Computed values

Compound  Space group  System  Theory  Remark  Result
L12 VIr3  -  -  RPBE + Boltzmann transport with electron-phonon scattering  the same calculation in r2SCAN missed its lab check on Hall coefficients for a constant mean free path  normal Hall coefficient at 295 K (low field, negative for n-type conduction) 3.28 ×10⁻¹⁰ m³/C; phonon-limited Hall mobility μ_H at 295 K 26 cm² V⁻¹ s⁻¹
B2 nickel beryllide  -  r2SCAN-relaxed structure  HSE06 + Boltzmann transport with a constant relaxation time  the same calculation in r2SCAN missed its lab check on Hall coefficients for a constant mean free path; the lattice has imaginary phonons at 295 K in one or more functionals; the mean Hall coefficient's sign depends on the scattering that is assumed  normal Hall coefficient at 295 K (low field, negative for n-type conduction) 0.688 ×10⁻¹⁰ m³/C
orthorhombic TaFeP  Pnma  crystal structure from r2SCAN, cell edges b, a, c in order of increasing length  r2SCAN + SOC + Boltzmann transport with a constant mean free path  the same calculation in r2SCAN missed its lab check  initial slope dρ_H/dB of the ordinary Hall resistivity for B ∥ a at 295 K (negative if electron-like) -5.31 ×10⁻¹⁰ m³/C; ordinary Hall coefficient R_0 at 295 K in a weak field parallel to b (negative for electron-like carriers) 6.46 ×10⁻¹⁰ m³/C; ordinary part of the weak-field Hall coefficient at 295 K for H//c (R_H < 0 if electron-like) -10.4 ×10⁻¹⁰ m³/C; ordinary Hall effect (OHE) coefficient averaged over orientations at 295 K (weak field, negative for electrons) -3.09 ×10⁻¹⁰ m³/C
trigonal LaGeI  P-3m1  r2SCAN-relaxed structure  PBEsol + Boltzmann transport with a constant mean free path  the same calculation in r2SCAN missed its lab check; without dispersion, so weakly bound layers or chains may lie too far apart; so anisotropic that a polycrystal's value can lie far from the mean; numerically unsure, as it hardly conducts in one direction  initial slope dρ_H/dB of the ordinary Hall resistivity for B ∥ a at 295 K (negative if electron-like) -26.1 ×10⁻¹⁰ m³/C; ordinary part of the weak-field Hall coefficient at 295 K for H//c (R_H < 0 if electron-like) -16.2 ×10⁻¹⁰ m³/C; ordinary Hall effect (OHE) coefficient averaged over orientations at 295 K (weak field, negative for electrons) -22.8 ×10⁻¹⁰ m³/C
cubic LaFe4P12  Im-3  r2SCAN-relaxed structure  HSE06 + Boltzmann transport with a constant relaxation time  the same calculation in r2SCAN missed its lab check on Hall coefficients for a constant mean free path  normal Hall coefficient at 295 K (low field, negative for n-type conduction) 1.35 ×10⁻¹⁰ m³/C
Ca2Cu2Ga  Immm  r2SCAN structure, axes a < b < c  LAK + Boltzmann transport with a constant mean free path  the same calculation in r2SCAN missed its lab check; the mean Hall coefficient's sign depends on the scattering that is assumed; so anisotropic that a polycrystal's value can lie far from the mean  initial slope dρ_H/dB of the ordinary Hall resistivity for B ∥ a at 295 K (negative if electron-like) -2.86 ×10⁻¹⁰ m³/C; ordinary Hall coefficient R_0 at 295 K in a weak field parallel to b (negative for electron-like carriers) 2.64 ×10⁻¹⁰ m³/C; ordinary part of the weak-field Hall coefficient at 295 K for H//c (R_H < 0 if electron-like) 3.56 ×10⁻¹⁰ m³/C; ordinary Hall effect (OHE) coefficient averaged over orientations at 295 K (weak field, negative for electrons) 1.11 ×10⁻¹⁰ m³/C
hexagonal LaMgGa  P-62m  r2SCAN-relaxed structure  PBEsol + Boltzmann transport with a constant relaxation time  the same calculation in r2SCAN missed its lab check on Hall coefficients for a constant mean free path; so anisotropic that a polycrystal's value can lie far from the mean  initial slope dρ_H/dB of the ordinary Hall resistivity for B ∥ a at 295 K (negative if electron-like) -49.7 ×10⁻¹⁰ m³/C; ordinary part of the weak-field Hall coefficient at 295 K for H//c (R_H < 0 if electron-like) 82.9 ×10⁻¹⁰ m³/C; ordinary Hall effect (OHE) coefficient averaged over orientations at 295 K (weak field, negative for electrons) -5.51 ×10⁻¹⁰ m³/C
Li2AgSn  F-43m  r2SCAN structure  LAK + Boltzmann transport with a constant relaxation time  the same calculation in r2SCAN missed its lab check on Hall coefficients for a constant mean free path  normal Hall coefficient at 295 K (low field, negative for n-type conduction) 2.11 ×10⁻¹⁰ m³/C
La7Ir3  P63mc  r2SCAN structure  HSE06 + Boltzmann transport with a constant mean free path  the same calculation in r2SCAN missed its lab check  initial slope dρ_H/dB of the ordinary Hall resistivity for B ∥ a at 295 K (negative if electron-like) 4.49 ×10⁻¹⁰ m³/C; ordinary part of the weak-field Hall coefficient at 295 K for H//c (R_H < 0 if electron-like) 14.5 ×10⁻¹⁰ m³/C; ordinary Hall effect (OHE) coefficient averaged over orientations at 295 K (weak field, negative for electrons) 7.84 ×10⁻¹⁰ m³/C
SrSn  Cmcm  r2SCAN structure, axes c < a < b  HSE06 + Boltzmann transport with a constant mean free path  the same calculation in r2SCAN missed its lab check; the mean Hall coefficient's sign depends on the scattering that is assumed; so anisotropic that a polycrystal's value can lie far from the mean  initial slope dρ_H/dB of the ordinary Hall resistivity for B ∥ a at 295 K (negative if electron-like) -19.8 ×10⁻¹⁰ m³/C; ordinary Hall coefficient R_0 at 295 K in a weak field parallel to b (negative for electron-like carriers) 7.82 ×10⁻¹⁰ m³/C; ordinary part of the weak-field Hall coefficient at 295 K for H//c (R_H < 0 if electron-like) -6.97 ×10⁻¹⁰ m³/C; ordinary Hall effect (OHE) coefficient averaged over orientations at 295 K (weak field, negative for electrons) -6.33 ×10⁻¹⁰ m³/C
hexagonal Zr6PtSb2  P-62m  r2SCAN-relaxed structure  r2SCAN + Boltzmann transport with a constant mean free path  this method missed its lab check; so anisotropic that a polycrystal's value can lie far from the mean  initial slope dρ_H/dB of the ordinary Hall resistivity for B ∥ a at 295 K (negative if electron-like) -0.420 ×10⁻¹⁰ m³/C; ordinary part of the weak-field Hall coefficient at 295 K for H//c (R_H < 0 if electron-like) 24.9 ×10⁻¹⁰ m³/C; ordinary Hall effect (OHE) coefficient averaged over orientations at 295 K (weak field, negative for electrons) 8.03 ×10⁻¹⁰ m³/C
LuCu5  F-43m  r2SCAN structure  LAK + Boltzmann transport with a constant mean free path  the same calculation in r2SCAN missed its lab check  normal Hall coefficient at 295 K (low field, negative for n-type conduction) 0.937 ×10⁻¹⁰ m³/C
Ca5Pd2  C2/c  r2SCAN structure, axes b < c < a  LAK + Boltzmann transport with a constant relaxation time  the same calculation in r2SCAN missed its lab check on Hall coefficients for a constant mean free path  ordinary Hall effect (OHE) coefficient averaged over orientations at 295 K (weak field, negative for electrons) -4.51 ×10⁻¹⁰ m³/C
tetragonal NaBi  P4/mmm  r2SCAN-relaxed structure  r2SCAN + Boltzmann transport with a constant mean free path  this method missed its lab check; without dispersion, so weakly bound layers or chains may lie too far apart; the lattice has imaginary phonons at 295 K in one or more functionals; a component's sign depends on the scattering that is assumed; so anisotropic that a polycrystal's value can lie far from the mean  initial slope dρ_H/dB of the ordinary Hall resistivity for B ∥ a at 295 K (negative if electron-like) 2.59 ×10⁻¹⁰ m³/C; ordinary part of the weak-field Hall coefficient at 295 K for H//c (R_H < 0 if electron-like) 0.115 ×10⁻¹⁰ m³/C; ordinary Hall effect (OHE) coefficient averaged over orientations at 295 K (weak field, negative for electrons) 1.77 ×10⁻¹⁰ m³/C
cubic ZrTi2H4  Fd-3m  r2SCAN-relaxed structure  r2SCAN + Boltzmann transport with a constant relaxation time  this method missed its lab check on Hall coefficients for a constant mean free path; its Fermi surface is small, so slight doping could change this greatly  normal Hall coefficient at 295 K (low field, negative for n-type conduction) 21.3 ×10⁻¹⁰ m³/C
hexagonal YNiAl  P-62m  r2SCAN-relaxed structure  r2SCAN + Boltzmann transport with a constant relaxation time  this method missed its lab check on Hall coefficients for a constant mean free path; a component's sign depends on the scattering that is assumed; so anisotropic that a polycrystal's value can lie far from the mean  initial slope dρ_H/dB of the ordinary Hall resistivity for B ∥ a at 295 K (negative if electron-like) 2.15 ×10⁻¹⁰ m³/C; ordinary part of the weak-field Hall coefficient at 295 K for H//c (R_H < 0 if electron-like) 0.479 ×10⁻¹⁰ m³/C; ordinary Hall effect (OHE) coefficient averaged over orientations at 295 K (weak field, negative for electrons) 1.59 ×10⁻¹⁰ m³/C
orthorhombic CaPtSn  Pnma  crystal structure from r2SCAN, cell edges b, a, c in order of increasing length  r2SCAN + Boltzmann transport with a constant mean free path  this method missed its lab check; the mean Hall coefficient's sign depends on the scattering that is assumed; the bands' parts of the mean Hall coefficient nearly cancel, so unequal scattering could change even its sign  initial slope dρ_H/dB of the ordinary Hall resistivity for B ∥ a at 295 K (negative if electron-like) 2.45 ×10⁻¹⁰ m³/C; ordinary Hall coefficient R_0 at 295 K in a weak field parallel to b (negative for electron-like carriers) -2.30 ×10⁻¹⁰ m³/C; ordinary part of the weak-field Hall coefficient at 295 K for H//c (R_H < 0 if electron-like) -4.03 ×10⁻¹⁰ m³/C; ordinary Hall effect (OHE) coefficient averaged over orientations at 295 K (weak field, negative for electrons) -1.29 ×10⁻¹⁰ m³/C
Nb7B6C3  Cmmm  r2SCAN structure, axes a < c < b  HSE06 + Boltzmann transport with a constant mean free path  the same calculation in r2SCAN missed its lab check; so anisotropic that a polycrystal's value can lie far from the mean  initial slope dρ_H/dB of the ordinary Hall resistivity for B ∥ a at 295 K (negative if electron-like) -6.45 ×10⁻¹⁰ m³/C; ordinary Hall coefficient R_0 at 295 K in a weak field parallel to b (negative for electron-like carriers) -9.94 ×10⁻¹⁰ m³/C; ordinary part of the weak-field Hall coefficient at 295 K for H//c (R_H < 0 if electron-like) -3.92 ×10⁻¹⁰ m³/C; ordinary Hall effect (OHE) coefficient averaged over orientations at 295 K (weak field, negative for electrons) -6.77 ×10⁻¹⁰ m³/C
monoclinic Li9Al4  C2/m  r2SCAN-relaxed structure, b < c < a  LAK + Boltzmann transport with a constant mean free path  the same calculation in r2SCAN missed its lab check; a component's sign depends on the scattering that is assumed  ordinary Hall effect (OHE) coefficient averaged over orientations at 295 K (weak field, negative for electrons) -0.887 ×10⁻¹⁰ m³/C
Cr3Si-type Mo3Os  -  r2SCAN-relaxed structure  PBEsol + Boltzmann transport with a constant mean free path  the same calculation in r2SCAN missed its lab check; the mean Hall coefficient's sign depends on the scattering that is assumed  normal Hall coefficient at 295 K (low field, negative for n-type conduction) -0.440 ×10⁻¹⁰ m³/C
Tl  Im-3m  r2SCAN structure  r2SCAN + Boltzmann transport with a constant relaxation time  this method missed its lab check on Hall coefficients for a constant mean free path; the lattice has imaginary phonons at 295 K in one or more functionals  normal Hall coefficient at 295 K (low field, negative for n-type conduction) -0.606 ×10⁻¹⁰ m³/C
orthorhombic SrPb  Cmcm  c < a < b setting  PBEsol + Boltzmann transport with electron-phonon scattering  the same calculation in r2SCAN missed its lab check on Hall coefficients for a constant mean free path; so anisotropic that a polycrystal's value can lie far from the mean  initial slope dρ_H/dB of the ordinary Hall resistivity for B ∥ a at 295 K (negative if electron-like) -16.5 ×10⁻¹⁰ m³/C; ordinary Hall coefficient R_0 at 295 K in a weak field parallel to b (negative for electron-like carriers) 12.1 ×10⁻¹⁰ m³/C; ordinary part of the weak-field Hall coefficient at 295 K for H//c (R_H < 0 if electron-like) 1.44 ×10⁻¹⁰ m³/C; ordinary Hall effect (OHE) coefficient averaged over orientations at 295 K (weak field, negative for electrons) -0.985 ×10⁻¹⁰ m³/C
hexagonal Nb3S4  P63/m  r2SCAN-relaxed structure  r2SCAN + SOC + Boltzmann transport with a constant relaxation time  the same calculation in r2SCAN missed its lab check on Hall coefficients for a constant mean free path; the mean Hall coefficient's sign depends on the scattering that is assumed; so anisotropic that a polycrystal's value can lie far from the mean  initial slope dρ_H/dB of the ordinary Hall resistivity for B ∥ a at 295 K (negative if electron-like) -9.56 ×10⁻¹⁰ m³/C; ordinary part of the weak-field Hall coefficient at 295 K for H//c (R_H < 0 if electron-like) 7.08 ×10⁻¹⁰ m³/C; ordinary Hall effect (OHE) coefficient averaged over orientations at 295 K (weak field, negative for electrons) -4.01 ×10⁻¹⁰ m³/C
orthorhombic La2Ni2Zn  Immm  structure optimized with r2SCAN, axes chosen so that c > b > a  r2SCAN + Boltzmann transport with a constant mean free path  this method missed its lab check; a component's sign depends on the scattering that is assumed; the bands' parts of the mean Hall coefficient nearly cancel, so unequal scattering could change even its sign  initial slope dρ_H/dB of the ordinary Hall resistivity for B ∥ a at 295 K (negative if electron-like) -3.22 ×10⁻¹⁰ m³/C; ordinary Hall coefficient R_0 at 295 K in a weak field parallel to b (negative for electron-like carriers) 3.20 ×10⁻¹⁰ m³/C; ordinary part of the weak-field Hall coefficient at 295 K for H//c (R_H < 0 if electron-like) 1.70 ×10⁻¹⁰ m³/C; ordinary Hall effect (OHE) coefficient averaged over orientations at 295 K (weak field, negative for electrons) 0.562 ×10⁻¹⁰ m³/C
hexagonal Zr5AlSb3  P63/mcm  r2SCAN-relaxed structure  HSE06 + Boltzmann transport with a constant relaxation time  the same calculation in r2SCAN missed its lab check on Hall coefficients for a constant mean free path  initial slope dρ_H/dB of the ordinary Hall resistivity for B ∥ a at 295 K (negative if electron-like) 3.04 ×10⁻¹⁰ m³/C; ordinary part of the weak-field Hall coefficient at 295 K for H//c (R_H < 0 if electron-like) -11.2 ×10⁻¹⁰ m³/C; ordinary Hall effect (OHE) coefficient averaged over orientations at 295 K (weak field, negative for electrons) -1.71 ×10⁻¹⁰ m³/C
orthorhombic AuSn2  Pbca  structure optimized with r2SCAN, axes chosen so that c > b > a  LAK + Boltzmann transport with a constant relaxation time  the same calculation in r2SCAN missed its lab check on Hall coefficients for a constant mean free path; the mean Hall coefficient's sign depends on the scattering that is assumed  initial slope dρ_H/dB of the ordinary Hall resistivity for B ∥ a at 295 K (negative if electron-like) 0.778 ×10⁻¹⁰ m³/C; ordinary Hall coefficient R_0 at 295 K in a weak field parallel to b (negative for electron-like carriers) -2.77 ×10⁻¹⁰ m³/C; ordinary part of the weak-field Hall coefficient at 295 K for H//c (R_H < 0 if electron-like) -19.2 ×10⁻¹⁰ m³/C; ordinary Hall effect (OHE) coefficient averaged over orientations at 295 K (weak field, negative for electrons) -7.06 ×10⁻¹⁰ m³/C
B27-titanium monoboride  -  r2SCAN-relaxed structure, b < c < a  HSE06 + Boltzmann transport with a constant mean free path  the same calculation in r2SCAN missed its lab check; so anisotropic that a polycrystal's value can lie far from the mean  initial slope dρ_H/dB of the ordinary Hall resistivity for B ∥ a at 295 K (negative if electron-like) 0.197 ×10⁻¹⁰ m³/C; ordinary Hall coefficient R_0 at 295 K in a weak field parallel to b (negative for electron-like carriers) 1.76 ×10⁻¹⁰ m³/C; ordinary part of the weak-field Hall coefficient at 295 K for H//c (R_H < 0 if electron-like) 0.379 ×10⁻¹⁰ m³/C; ordinary Hall effect (OHE) coefficient averaged over orientations at 295 K (weak field, negative for electrons) 0.779 ×10⁻¹⁰ m³/C
cubic Ag2ScAl  Fm-3m  r2SCAN-relaxed structure  r2SCAN + Boltzmann transport with a constant relaxation time  this method missed its lab check on Hall coefficients for a constant mean free path  normal Hall coefficient at 295 K (low field, negative for n-type conduction) 0.259 ×10⁻¹⁰ m³/C